Calculated properties

Calculations on patronite VS4 (C2/c) with Boltzmann equation in r2SCAN+rVV10 yield a wave-like tunneling fraction of the lattice thermal conductivity at 300 K from the Boltzmann transport equation with r2SCAN of 2.86 % and a r2SCAN BTE mode-averaged phonon linewidth normalized by frequency at 300 K of 1.10 %. Calculations on sternbergite (AgFe2S3) (Cmce) with hybrid DFT (HSE06) yield a theoretical smallest direct band-gap energy E_g,dir of 2.21 eV. Calculations on PbSnS2 (Pmc2_1) with a fit to the RPA's screening (on r2SCAN's bands) yield an inverse screening length of 1.22 Å⁻¹. With hybrid DFT (HSE06), we obtain for BiMnGaO5 (Pbam) (temperature: 300) a τ_4ph⁻¹/τ_tot⁻¹ for heat-carrying phonons at T = 300 K (HSE06, Boltzmann equation) of 11.7 % and a κ-weighted median phonon MFP (HSE06, BTE, 300 K) of 25.9 nm. Calculations on In5As3Se3 (Pmm2) with perturbation theory (r2SCAN) yield a high-frequency dielectric constant used as input to AMSET of 9.1. With r2SCAN+rVV10, we obtain for VAsO3 (R-3) a crystallographic density D_x of 4.42 g/cc, a formation energy ΔE_cp relative to the most competing phases of 25 meV/atom and an E_coh of 5.31 eV per atom. With DFT (r2SCAN), we obtain for GdYH2O2 (P4/nmm) a theoretical bandgap of 2.57 eV. Calculations on Cu2BeSiSe4 (I-42m) with DFT (r2SCAN) yield a crystallographic density D_x of 5.06 g/cc, a formation energy ΔE_cp relative to the most competing phases of 37 meV/atom and an E_coh of 3.77 eV per atom.